r²SCAN predicts that PmNpO₄ (promethium neptunium oxide) (P4/mbm) has an E_f of -3.59 eV/atom.
r²SCAN predicts that La₂MgPdO₆ (lanthanum magnesium palladium oxide) (P2₁/c) has an E_f of -2.71 eV/atom.
r²SCAN gives BaEuCN₂Br₂ (Cm) an E_f of -1.60 eV/atom.
r²SCAN gives the Zr-Nb-V compound ZrNb₂V₉ (R-3m) an E_f of 0.07 eV/atom.
r²SCAN gives the V-Pt compound VPt₈ (I4/mmm) an E_f of -0.29 eV/atom.
r²SCAN gives EuHfP₂ (europium hafnium phosphide) (R-3m) an E_f of -1.52 eV/atom.
r2SCAN+rVV10 gives Th(C2O4)2·4H2O (C2/c) an E_f of -1.50 eV/atom.
r²SCAN predicts that the Pt-Ag-Au compound PtAg₂Au₄ (C2/m) has an E_f of 0.02 eV/atom.
r²SCAN predicts that the Pd-Pt-Zn compound PdPt₅Zn₆ (P2/m) has an E_f of -0.63 eV/atom.
r²SCAN gives La₈Zn₂Si (lanthanum zinc silicide) (C2/m) an E_f of -0.24 eV/atom.
r²SCAN predicts that Pd₂BiAs (palladium bismuth arsenide) (R-3m) has an E_f of -0.20 eV/atom.
r²SCAN gives Ac₂MgTiS₆ (actinium magnesium titanium sulfide) (C2/m) an E_f of -2.03 eV/atom.
r²SCAN predicts that K₄BaH₆ (potassium barium hydride) (Cmcm) has an E_f of -0.35 eV/atom.
r2SCAN+U predicts that CoKP₃O₉ (P-6c2) has an E_f of -2.35 eV/atom.
r²SCAN predicts that the Zr-Ir-Al compound ZrIrAl (P-62m) has an E_f of -1.00 eV/atom.
r²SCAN predicts that Ca₂Al₃O₈H₃ (Cmce) has an E_f of -2.73 eV/atom.
r²SCAN predicts that YbHf2H7 (I4mm) has an E_f of -0.59 eV/atom.
r²SCAN gives V₅Cu₄Si₄ (vanadium copper silicide) (I4/m) an E_f of -0.36 eV/atom.
r2SCAN+rVV10 gives Lu₂GeBr₂ (R-3m) an E_f of -1.58 eV/atom.
r2SCAN+rVV10 gives AcMgGeI (R-3m) an E_f of -1.09 eV/atom.
r2SCAN+U predicts that Na2VF5 (C2/c) has an E_f of -3.14 eV/atom.
r2SCAN+U predicts that SrMo₃B₄O₁₂ (P1) has an E_f of -2.51 eV/atom.
r²SCAN gives the Hf-V-Al compound Hf₂VAl₃ (P6₃/mmc) an E_f of -0.46 eV/atom.
r²SCAN gives Zr₃NbSb (zirconium niobium antimonide) (C2/m) an E_f of -0.35 eV/atom.
r2SCAN+rVV10 gives Pd₂RuTe₆ (palladium ruthenium telluride) (Pnnm) an E_f of -0.29 eV/atom.
r²SCAN gives Na₅RhO₄ (sodium rhodium oxide) (C2/m) an E_f of -1.33 eV/atom.
r²SCAN predicts that the La-Ir-Cu compound LaIrCu₄ (Cmmm) has an E_f of -0.30 eV/atom.
r2SCAN+rVV10 gives Fr₂USe₃ (francium uranium selenide) (Cmcm) an E_f of -1.48 eV/atom.
r2SCAN+rVV10 predicts that CsRbReS4 (P21/m) has an E_f of -0.96 eV/atom.
r²SCAN gives YAg2ScS4 (P2/m) an E_f of -1.45 eV/atom.
r²SCAN predicts that Y8PdAu2 (C2/m) has an E_f of -0.50 eV/atom.
r²SCAN predicts that V₂MoB₂ (vanadium molybdenum boride) (P4/mbm) has an E_f of -0.68 eV/atom.